When face-centered cubic Pt is calculated with PBE, the density of states within about 0.2 eV of the Fermi level is 1.891 states/eV per atom and the mean Fermi velocity is 4.007 10⁵ m/s.
When monoclinic WMoSi4 (space group C2/m, No. 12) (+2.25% biaxial strain in the (001) plane) is calculated with LDA, the density of states within about 0.2 eV of the Fermi level is 0.127 states/eV per atom.
We ran PBE on orthorhombic Ir5PdGe2Si (space group Amm2, No. 38) and found that its density of states within about 0.2 eV of the Fermi level is 0.922 states/eV per atom.
When tetragonal SbO2 (space group P42/mnm, No. 136) is calculated with PBE+D3, the density of states within about 0.2 eV of the Fermi level is 0.320 states/eV per atom.
When tetragonal Hf2Zr3N5 (space group I4/mmm, No. 139) is calculated with SCAN, the density of states within about 0.2 eV of the Fermi level is 0.305 states/eV per atom.
We ran PBEsol on TaNbC2 (space group P-3m1) and found that its density of states within about 0.2 eV of the Fermi level is 0.444 states/eV per atom, its mean Fermi velocity is 4.353 10⁵ m/s, its shear modulus (Hill average) is 171.4 GPa, its Young's modulus (Hill average) is 432.4 GPa, its elastic constant C11 is 523.8 GPa and its elastic constant C12 is 145.5 GPa.
We ran PBEsol on orthorhombic WSnS4 (space group Cmmm, No. 65) (at 3 GPa) and found that its density of states within about 0.2 eV of the Fermi level is 0.442 states/eV per atom.
When VPtNi (space group C2/c) (+2.4% biaxial strain in the (001) plane, other dimensions held) is calculated with PBE, the density of states within about 0.2 eV of the Fermi level is 0.807 states/eV per atom.
We ran LDA on TiHfSi (space group P63/mmc) (remark: doubtful) and found that its density of states within about 0.2 eV of the Fermi level is 0.372 states/eV per atom.
When monoclinic HfRu2NiSi4 (space group Pm, No. 6) (+1% uniaxial strain along [001]) is calculated with r2SCAN, the density of states within about 0.2 eV of the Fermi level is 0.297 states/eV per atom, the energy relative to the unstrained cell is 0.675 meV/atom and the uniaxial stress, positive in tension is 1.549 GPa.
We ran PBEsol on tetragonal CuSn2 (space group I4/mmm, No. 139) and found that its density of states within about 0.2 eV of the Fermi level is 0.386 states/eV per atom and its mean Fermi velocity is 9.863 10⁵ m/s.
We ran LDA on HfNi2Sb (space group P63/mmc) and found that its density of states within about 0.2 eV of the Fermi level is 0.694 states/eV per atom.
We ran PBEsol on a 2D form of MoReSe4 (+0.5% biaxial strain in its plane) and found that its density of states within about 0.2 eV of the Fermi level is 0.439 states/eV per atom, its energy relative to the unstrained cell is 0.529 meV/atom and its mean in-plane stress, positive in tension is 0.568 N/m.
We ran rev-vdW-DF2 on orthorhombic Ag3As (space group Pmm2, No. 25) (+1% biaxial strain in the (001) plane) and found that its density of states within about 0.2 eV of the Fermi level is 0.315 states/eV per atom, its mean Fermi velocity is 7.063 10⁵ m/s, its energy relative to the unstrained cell is 0.998 meV/atom and its mean in-plane stress, positive in tension is 0.874 GPa.
When CdSnAs2 (space group R-3m) is calculated with PBE+D3(BJ), the density of states within about 0.2 eV of the Fermi level is 0.564 states/eV per atom, the mean Fermi velocity is 7.614 10⁵ m/s, the shear modulus (Hill average) is 29.64 GPa, the Young's modulus (Hill average) is 77.85 GPa, the energy relative to the I-42d structure is 58.54 meV/atom and the Poisson's ratio (Hill average) is 0.313. Experimentally, CdSnAs2 (I-42d) has a Young's modulus of 75.3 GPa.
We ran PBE on triclinic Sn5Si3 (space group P1, No. 1) (-2.4% biaxial strain in the (001) plane) and found that its density of states within about 0.2 eV of the Fermi level is 0.293 states/eV per atom.
When CaCu5-type LaCu5 is calculated with PBEsol, the density of states within about 0.2 eV of the Fermi level is 0.655 states/eV per atom.
When AuGaS2 (space group P3m1) (on the lattice of AuInS2) is calculated with PBE, the density of states within about 0.2 eV of the Fermi level is 0.259 states/eV per atom and the mean Fermi velocity is 3.632 10⁵ m/s.
When A-type Sm2O3 is calculated with LDA, the density of states within about 0.2 eV of the Fermi level is 3.107 states/eV per atom, the spin polarisation near the Fermi level is 100 % and the largest spin moment on one atom is 5.071 μB.
When cubic CaMg4Y (space group F-43m, No. 216) is calculated with r2SCAN, the density of states within about 0.2 eV of the Fermi level is 0.622 states/eV per atom.
When orthorhombic PtCu (space group Cmmm, No. 65) (on the lattice of NiCu) is calculated with PBE, the density of states within about 0.2 eV of the Fermi level is 0.334 states/eV per atom and the mean Fermi velocity is 9.010 10⁵ m/s.
When Ru3Si2 (space group P-6m2) is calculated with AM05, the density of states within about 0.2 eV of the Fermi level is 1.048 states/eV per atom.
We ran PBE on orthorhombic BiTaO2Se2 (space group Cmmm, No. 65) and found that its density of states within about 0.2 eV of the Fermi level is 0.362 states/eV per atom.
When a sheet of HfMoS4 (on the lattice of WMoS4) is calculated with BLYP, the density of states within about 0.2 eV of the Fermi level is 0.499 states/eV per atom.